First-principles data

Crystal & Symmetry & System & Functional & Remark & Result \\
\hline
Au at the fcc Cu Σ5 (210)[001] symmetric tilt GB & - & solute at its minimum-energy site, area per solute 0.86 nm² & r2SCAN & - & shortest Au-Cu distance from the solute 2.66 Å; Bader charge of the Au solute -0.52 e; Voronoi volume of the Au solute 14.2 Å³ \\
oxygen vacancy with 2 incorporated fluorine atoms near the interface of amorphous HfO₂ on amorphous In₂O₃ & - & a-In₂O₃ side of interface 1, d = 0.6 Å & HSE06 & one site in one model & net spin moment (charge state +1) 1 μB; largest Hirshfeld spin of one atom, on O (charge state +1) 0.70 μB \\
ζ-Nb₂O₅ & - & C-on-Nb substitution (CNb) & HSE06 & the host's gap is unsure; not checked against measurements & transition level above valence band (+3/-1) 1.74 eV; transition level below conduction band (+3/-1) 2.43 eV \\
Si₀.₅Ge₀.₅(001) 2×1 surface with spectator H adatoms away from the reaction site, its in-plane lattice fixed to that of Si (−2.0% strain) & - & reaction Cl* + H* → HCl(g) (recombinative desorption) at the two atoms of one dimer (Ge-Cl and Ge-H), 2.36 nm² supercell & transition-state theory on HSE06-D3(BJ)//r2SCAN+rVV10 with a ωB97M-V cluster correction & r2SCAN+rVV10 missed its lab check on barriers; one random arrangement of the alloy; the products lie above the transition state & log10 of the rate constant of crossing the barrier in s⁻¹ (400 °C) -1.4; log10 of the rate constant of crossing the barrier in s⁻¹ (600 °C) 2.0; log10 of the rate constant of crossing the barrier in s⁻¹ (800 °C) 4.1; log10 of the rate constant of crossing the barrier in s⁻¹ (1000 °C) 5.5 \\
amorphous Ta₂O₅ with 4.7 OH/nm² & - & reaction [C6H6N]* + HfCl4 → Cl* + [C6H6N]HfCl3 at a full inhibitor layer of aniline (bound by aniline + OH* → C6H6N* + H2O; 3.9 per nm²), less one molecule per cell,, lateral cell area 1.27 nm², under 10 Pa of gas & transition-state theory on ωB97M-V//r2SCAN+rVV10 & not checked against measurements; in the adsorbed product the ligand only bridges to the surface; no saddle was found; one patch of a glass that a learned potential made; the product can fall back, so it assumes a further step that takes 1 s; the products lie above the transition state; the slab has a lower form; with estimated vibrations & log10 of the net rate per site in s⁻¹, ignoring competing reactions (150 °C) -2.7; log10 of the net rate per site in s⁻¹, ignoring competing reactions (250 °C) -2.3; log10 of the net rate per site in s⁻¹, ignoring competing reactions (350 °C) -1.1 \\
[Zr(C₅H₇O₂)(OH)₃(H₂O)] in aqueous solution & - & distorted octahedral, singlet, ligand bound by 2 carbonyl O; ligand, in any protonation state: acetylacetonate & ωB97M-V/SMD//B3LYP-D4 with no outer waters & - & lowest Wiberg bond order from Zr to the ligand's carbonyl O 0.43; highest Wiberg bond order from Zr to the ligand's carbonyl O 0.44; lowest Wiberg bond order from Zr to hydroxide 0.83; highest Wiberg bond order from Zr to hydroxide 0.85; Wiberg bond order from Zr to water 0.26 \\
HfO₂ in the tetragonal P42/nmc phase with 12.5% titanium substitution on the cation sublattice & - & film constrained in plane to the (111) net of the polar phase, biaxially strained by 0%, own lowest-energy orientation, alloy modeled by one Hf₂₈Ti₄O₆₄ SQS & HSE06 on r2SCAN+rVV10 geometries & not checked against measurements; the tetragonal cell is distorted, and is tetragonal only on average & calculated band gap (counting any defect levels) 4.98 eV \\
ZrSi2 & Cmcm & off-center Cl on Zr's site & RPBE & not checked against measurements & formation energy relative to that of Cl's most stable site (extreme Zr-rich limit, where a native defect costs no energy) 4.48 eV; formation energy relative to that of Cl's most stable site (extreme Si-rich limit, where a native defect costs no energy) 0.04 eV; formation energy relative to that of Cl's most stable site (chemical potentials midway between their two extremes) 2.26 eV \\
Ir(111), with a quarter layer of O in fcc hollows (2×2) & - & surface Ir atom (bonded to H, O and 9 Ir; 1.2 Å below the adsorbate-free surface's top heavy atom; one of 2 alike) beside reacted trisilylamine (split into H4NSi3 (on Ir and O) and 5 × H (on Ir)), coverage 0.98 per nm² & r2SCAN+rVV10 & other products may be lower & bond length Ir-H 1.79 Å; bond length Ir-O 2.06 Å; shortest bond length Ir-Ir 2.70 Å; longest bond length Ir-Ir 2.74 Å \\
amorphous HfO₂ with 6.7 OH/nm² & - & reaction O-H* + Hf(OtBu)4 → O-Hf(OtBu)3* + tBuOH (Hf(OtBu)4 = tetrakis(tert-butoxo)hafnium), lateral cell area 2.39 nm², under 10 Pa of gas & transition-state theory on optB88-vdW//r2SCAN+rVV10 & r2SCAN+rVV10 missed its lab check on sticking probabilities; includes a surface proton's move; one patch of a glass that a learned potential made & log10 of the reverse rate constant in s⁻¹ (250 °C) 11.3 \\
wurtzite GaN & P63mc & vacancy of Ga, net spin 0 μB at charge +1 and 1 μB at charge 0, in a metastable form at charge 0 & HISS & the spin is unsure; may be a broken-symmetry spin state & mass-weighted displacement ΔQ between the charge states (+1/0) 1.94 amu^½ Å; largest displacement of an atom between the charge states (+1/0) 0.17 Å \\
gas-phase ion-pair formation e⁻ + Ni(MeCp) → Ni⁺ + MeCp⁻ + e⁻ & - & - & CCSD(T)//ωB97X-D3(BJ) & not checked against measurements & thermochemical threshold energy at 0 K 9.11 eV \\
LuNiB₄ & Pbam, No. 55 & r²SCAN geometry, c < a < b setting & r2SCAN+SOC + Boltzmann transport with a constant relaxation time & the same calculation in r2SCAN missed its lab check on Hall coefficients for a constant mean free path; the mean Hall coefficient's sign depends on the scattering that is assumed; so anisotropic that a polycrystal's value can lie far from the mean & ordinary weak-field Hall coefficient at 295 K (negative if electron-like) (field along a) 0.044 ×10⁻¹⁰ m³/C; ordinary weak-field Hall coefficient at 295 K (negative if electron-like) (field along b) -0.323 ×10⁻¹⁰ m³/C; ordinary weak-field Hall coefficient at 295 K (negative if electron-like) (field along c) 3.93 ×10⁻¹⁰ m³/C; ordinary weak-field Hall coefficient at 295 K (negative if electron-like) (averaged over directions) 1.22 ×10⁻¹⁰ m³/C \\
hydroxylated α-cristobalite SiO₂(101) (single silanols, 4.9 OH/nm²) & - & band of the symmetric C-H stretch of CH2 bonded to C and Si (one mode per cell) at the reacting site after the step O-H* + Si(nPr)(OMe)3 → O-Si(nPr)(OMe)2* + MeOH, 1.6 nm² surface cell & r2SCAN+rVV10 & such values missed their lab check in r2SCAN+rVV10; the product may have lower forms & harmonic wavenumber 2998 cm-1; anharmonic wavenumber (Morse estimate) 2868 cm-1; harmonic wavenumber with D in place of H 2180 cm-1 \\
Si dangling bond (backed by three Si) with added OH near the interface of nitrided SiO2 on Si(001) & - & located in Si, interface 1 at a distance of 1.4 Å & r2SCAN & one site in one model; the site was built around H, so may be tight; a lower structure may be missing; not checked against measurements & passivation reaction energy (negative if exothermic) exchanging atoms with O2 molecules and H2 molecules (Fermi level at mid-gap of Si) -4.26 eV; passivation reaction energy (negative if exothermic) from H2O, releasing 1/2 H2 (Fermi level at mid-gap of Si) -1.78 eV \\
wet-etch step in which HF in water breaks the SiHF-Si bond on a Si(100)-like edge of the H-capped Si10 cage & - & plus 3 explicit H2O, etchant conc. 1 M, proceeding associatively on a path other than the lowest found & PBE0-D3(BJ)/SMD//B3LYP-D4 & this method missed its lab check & Gibbs energy barrier at 25 °C (largest rise from the reactants or any minimum reached first) 88.7 kJ/mol \\
free-standing pristine monolayer 1H-WS2 & - & in a periodic sheet of 81 atoms & HSE06-D3(BJ) on r2SCAN+rVV10 geometries & - & calculated gap between the filled and empty levels at Γ 2.32 eV \\
SiGe:C (F-43m, N_C = 7.3×10²⁰ cm⁻³, 3.12% of Ge sites) & - & ordered alloy, periodic dopants (q = 0, site sym. -43m), undoped r2SCAN cell & r2SCAN & not checked against measurements & mean nearest-neighbor distance of C 2.033 Å; displacement of C from the lattice site 0.00 Å; mean nearest-neighbor distance of the replaced atom in the undoped host 2.402 Å \\
reaction star-C4* → CCC* + C* on Co/Si-terminated CoSi(100) & - & star-C4: three bare carbon atoms around a fourth & rev-vdW-DF2 & - & C-C distance in the transition state (breaking bond) 2.40 Å; magnitude of the transition state's imaginary frequency (rigid slab) 260 cm-1; net Bader charge on the adsorbate in the transition state -3.76 e; zero-point correction to the forward barrier -0.07 eV \\
Co & P6₃/mmc, No. 194 & isolated 0.99 nm thick (0001) slab, 5 monolayers & RPBE on rescaled PBEsol geometries & a lower magnetic state may have been missed & density of states at the Fermi level 1.18 states/(eV atom) \\
bare a-InGaZnO₄ surface & - & intact adsorbed Cl2, areal coverage of 0.86 per square nanometer & r2SCAN on r2SCAN+rVV10 geometries & one small patch, and a learned potential made the glass; partly dissociated, with a bond stretched by over 18%; at best metastable, as a reacted form is lower & shift of the vacuum level by the adsorbate (relative to the adsorbate-free surface) -0.02 eV \\
a 6-atom Ti cluster on graphene & - & lowest form found, unreacted with the surface & rev-vdW-DF2 & the same calculation in r2SCAN+rVV10 missed its lab check & binding energy per atom against isolated adatoms (positive if bound) 1.78 eV; energy to detach one atom as an isolated adatom 2.35 eV; energy per atom relative to the bulk metal 1.83 eV; binding energy per atom against free atoms (positive if bound) 3.56 eV; energy to split into adsorbed clusters of 4 and 2 atoms 2.54 eV; energy to split into adsorbed clusters of 3 and 3 atoms 2.47 eV \\
H₃PO₄-mediated Si–N bond cleavage in the Si(NHSiH₃)₃-NH₂ cluster model of SiN_x in water & - & plus 3 explicit H2O, etchant conc. 1 M, proceeding associatively & ωB97M-V/SMD//B3LYP-D4 & this method missed its lab check & electronic energy of the product complex relative to the separated reactants -155.5 kJ/mol \\
amorphous Si:H at 10 at.% H concentration (cell composition H₁₂Si₁₀₈) & - & reaction Si-Si + H2 → Si-H + H-Si of one molecule with one Si-Si bond, Si bonded to 4 Si is attacked and Si bonded to 4 Si leaves, its back bonds at 93°, 104° and 139° to the one 2.34 Å bond chosen for a low TS & r2SCAN+rVV10 & barely checked against measurements; a learned potential made the glass; other bonds change too; probably about 0.2 eV too low, to judge by coupled cluster on molecules; the highest of 3 saddles & activation barrier (from the molecule's lowest state beside the bond) 0.64 eV \\